First-principles data

hexagonal HgPbSr (space group P63mc) was studied in r2SCAN+rVV10, where its bulk modulus equals 42 GPa.
Within DFT (r2SCAN), the (111) surface of Hf2Co21B6 (space group Fm-3m) is found to have a surface energy per unit area of 2.48 J m-2.
dolomite-type barium titanium borate was studied in PBEsol, on the structure from r2SCANh, where its optical dielectric constant ε∞ (PBEsol) equals 4.15.
orthorhombic PdSiY (space group Pmmn) was studied in DFT (r2SCAN), where its ρ equals 6.60 g/cm³, its energy above the convex hull of competing phases equals -43 meV atom⁻¹, its atomization energy per atom equals 5.35 eV/atom and its electronic DOS g(EF) equals 0.29 per eV per atom.
Within r2SCAN+rVV10, monoclinic Bi2BrS4Sc (space group P21/m) is found to have a bulk modulus of 26 GPa.
Within DFT (r2SCAN), orthorhombic MoOF3 (molybdenum oxytrifluoride) (space group Cmcm) is found to have a calculated VBM–CBM gap of 0.22 eV.
orthorhombic B2K3O6Sc (space group Pnnm) was studied in r2SCAN0, where its high-frequency dielectric constant ε∞ equals 2.67, its wavenumber of the lowest optical phonon at the Γ point equals 54 cm-1 and its max. Gamma-point phonon frequency (incl. LO/TO splitting) equals 1378 cm-1.
Within DFT (r2SCAN), orthorhombic AsNi6Si (space group Cmcm) is found to have a ρ of 8.76 g/cm³, an energy above the convex hull of competing phases of 36 meV atom⁻¹, an atomization energy per atom of 4.71 eV/atom and an electronic DOS g(EF) of 0.51 per eV per atom.
trigonal Sc2TeO6 (scandium tellurate) (space group P321) was studied in r2SCANh, where its heat of formation equals -2.72 eV/atom.
A (310) slab of tetragonal FePd4 (space group I4/m) was studied in DFT (r2SCAN), where its surface energy per unit area equals 1.72 J m-2.
LaCuTeS (space group P21/c) was studied in perturbation theory (r2SCAN), where its high-frequency dielectric constant ε∞ used in the AMSET calculation equals 10.8.
Within hybrid DFT (HSE06), orthorhombic CdMg2S3 (space group Cmc21) is found to have a calculated Eg^dir of 3.70 eV and a calculated energy gap including spin-orbit interaction of 3.67 eV.